Calculated properties

At the r2SCAN level, Cr4Al3 in I4/mmm, no. 139 ((001) biaxial strain, ε = -0.8%) (remark: doubtful) shows a lattice constant a of 2.969 Å, a lattice constant c of 21.10 Å, a density of 5.161 g/cm³, a mean distance to the nearest neighbour of 2.532 Å, a shortest distance from Al to its first shell of neighbours of 2.569 Å and a longest distance from Al to its first shell of neighbours of 3.249 Å. At the HSE06 level, SnSiN2 in Ima2 (at 5 GPa) shows a theoretical band gap of 0.90 eV. According to PET-OMat-S (machine-learned potential), Pd8In in I4/mmm, no. 139 (remark: without LO-TO splitting) has a top optical phonon of 179 cm-1. According to MACE-MPA-0 (machine-learned potential), Nb2RuCo3 in R-3m, no. 166 has a bulk modulus of 257 GPa. At the r2SCAN level, TaNb2W4Mo in R-3m, no. 166 shows a bulk modulus of 260 GPa. At the vdW-DF-cx level, In2ZrCl6 in P-31m (remark: without LO-TO splitting) shows a top optical phonon of 305 cm-1. According to HSE06, Cu5Si in P-62m has a density of states within about 0.2 eV of the Fermi level of 0.234 states/eV per atom. According to LDA, SrCoCuGa2 in P4/mmm, no. 123 has a volume of 18.4 Å³/atom.